1. 4H-silicon carbide (P6$_{3}$mc), complex of a boron atom occupying a carbon lattice site and the fluorine interstitial (B$_\text{C}$–F$_\text{i}$), most stable configuration of each charge state: DFT-HSE06 (remark: not checked against measurements) change in charged-state formation energy at E$_{F}$ = VBM, q = +2, hydrostatic ΔV/V = -1.5% 291 meV, change in charged-state formation energy at E$_{F}$ = VBM, q = +2, hydrostatic ΔV/V = +1.5% -284 meV, ΔE$_{form}$ (+2% biaxial strain, (001) plane, q = +2, E$_{F}$ at VBM) -698 meV, change in defect formation energy at -1% strain under uniaxial stress along [100] for charge state +2, most favorable orientation, Fermi level at the VBM 271 meV, change in defect formation energy at +1% strain under uniaxial stress along [100] for charge state +2, most favorable orientation, Fermi level at the VBM -124 meV
2. monoclinic hafnia, osmium atom occupying a hafnium lattice site (OsHf), most stable configuration of each charge state: DFT-HSE06 (remark: the supercell may bias an open shell's anisotropy; not checked against measurements) change in charged-state formation energy at E$_{F}$ = VBM, q = -1, hydrostatic ΔV/V = -1.5% 24 meV, change in charged-state formation energy at E$_{F}$ = VBM, q = -1, hydrostatic ΔV/V = +1.5% 0 meV, ΔE$_{form}$ (-2% biaxial strain, (001) plane, q = -1, E$_{F}$ at VBM) -19 meV, ΔE$_{form}$ (+2% biaxial strain, (001) plane, q = -1, E$_{F}$ at VBM) 19 meV, strain-induced shift in formation energy for charge state q = -1 with E$_{F}$ at the valence band maximum, uniaxial stress along [100], ε = -1% 49 meV, strain-induced shift in formation energy for charge state q = -1 with E$_{F}$ at the valence band maximum, uniaxial stress along [100], ε = +1% -48 meV
3. aluminum nitride, potassium atom occupying an aluminum lattice site (KAl), most stable configuration of each charge state: DFT-HSE06 (remark: the spin is unsure; not checked against measurements) hydrostatic strain-induced shift in formation energy for charge state q = 0 at ΔV/V = -1.5% 311 meV, hydrostatic strain-induced shift in formation energy for charge state q = 0 at ΔV/V = +1.5% -309 meV, change in defect formation energy at -2% biaxial strain in the (001) plane for charge state 0 605 meV, change in defect formation energy at +2% biaxial strain in the (001) plane for charge state 0 -661 meV, strain-induced shift in formation energy for the lowest-energy defect orientation, uniaxial stress along [100], -1% strain, q = 0 102 meV, strain-induced shift in formation energy for the lowest-energy defect orientation, uniaxial stress along [100], +1% strain, q = 0 -128 meV
4. θ-aluminum oxide (C2/m), nitrogen atom occupying an oxygen lattice site (NO), most stable configuration of each charge state: DFT-HSE06 (remark: not checked against measurements) change in charged-state formation energy at E$_{F}$ = VBM, q = +1, hydrostatic ΔV/V = -1.5% 74 meV, change in charged-state formation energy at E$_{F}$ = VBM, q = +1, hydrostatic ΔV/V = +1.5% -72 meV, ΔE$_{form}$ (-2% biaxial strain, (001) plane, q = +1, E$_{F}$ at VBM) 473 meV, ΔE$_{form}$ (+2% biaxial strain, (001) plane, q = +1, E$_{F}$ at VBM) -446 meV, strain-induced shift in formation energy for charge state q = +1 with E$_{F}$ at the valence band maximum, uniaxial stress along [100], ε = -1% 135 meV, strain-induced shift in formation energy for charge state q = +1 with E$_{F}$ at the valence band maximum, uniaxial stress along [100], ε = +1% -131 meV
5. silicon, complex of nitrogen at a substitutional site and the oxygen interstitial (N$_\text{Si}$–O$_\text{i}$), most stable configuration of each charge state: DFT-HSE06 change in charged-state formation energy at E$_{F}$ = VBM, q = +1, hydrostatic ΔV/V = -1.5% -146 meV, change in charged-state formation energy at E$_{F}$ = VBM, q = +1, hydrostatic ΔV/V = +1.5% 139 meV, change in defect formation energy at -2% biaxial strain in the (001) plane, most favorable orientation, charge state +1, Fermi level at the VBM -178 meV, change in defect formation energy at +2% biaxial strain in the (001) plane, most favorable orientation, charge state +1, Fermi level at the VBM 370 meV, change in defect formation energy at -1% strain under uniaxial stress along [110] for charge state +1, most favorable orientation, Fermi level at the VBM -34 meV, change in defect formation energy at +1% strain under uniaxial stress along [110] for charge state +1, most favorable orientation, Fermi level at the VBM 50 meV